| Formula | Space group | Case | Functional | Remark | Axial ¹⁸⁹Os hyperfine coupling b (A∥ = a + 2b) [MHz] |
|---|---|---|---|---|---|
| diamond cubic Si | Fd-3m | interstitial Os, charge +1, spin 1/2, about D2d symmetry, nucleus: Os with 10 Si at 2.45 to 2.75 Å, part of the defect and with the most spin | DD-PBE0 on HSE06 geometries | transition-metal guests' couplings missed their lab check; sensitive to the k-mesh; the orbital term is left out, and may be large; the isotropic part lacks core polarization | 32.5 |